First-principles data

compound, symmetry, case, theory, remark, result
SrCu2Sb2, P4/nmm, "neutral Sb vacancy (5-fold site), 30-atom cell, from the pure elements", DFT (PBEsol), -, defect formation energy 2.69 eV
GaAlO3, Cm, "lead-on-aluminum substitution (4-fold site), 25% Pb", mBJ, -, cell spin magnetic moment 1 μ_B; largest single-site spin moment (m_max) 0.234 μ_B
(010)-oriented MgCdZn2O4 surface, Amm2, 3.9 Å film, DFT (PBEsol), -, specific surface energy 2.65 J m⁻²
MnFeNi, P3m1, -, MEAM (force field), without LO-TO splitting, ω_max(Γ) 232 cm^-1
Ag2CuAl2, Immm, -, DFT (PBE), -, "density of electronic states g(E) within roughly 0.2 eV on either side of the Fermi level 0.294 states/eV per atom; G_VRH 38.60 GPa; VRH Young's modulus 102.2 GPa; Poisson's ratio (Hill) 0.324; longitudinal sound speed in the polycrystalline material 4.613 km/s; speed of sound (shear waves, polycrystal) 2.355 km/s"
TiSnSe4, Pmn2_1, "two-dimensional (2D) nanosheet, 2 layers", r2SCAN meta-GGA, -, density of electronic states g(E) within roughly 0.2 eV on either side of the Fermi level 0.211 states/eV per atom
LiAlS2, R3m, "(11-20) surface, 5.6 Å film", vdW-DF-cx, doubtful: it includes the strain energy of another functional's geometry, specific surface energy 0.62 J m⁻²
Ge, P43212, "neutral H interstitial, 24-atom cell", r2SCAN meta-GGA, -, calculated largest spacing between adjacent energy levels near the Fermi level 0.300 eV; calculated energy gap between occupied and unoccupied states 0.000 eV